Computed values

formula  symmetry  functional  remark  ΔE (vs. P-421m phase) [meV atom⁻¹]
tetragonal VNbO4  I-4m2  LDA+U  doubtful: it includes the strain energy of another functional's geometry  65.68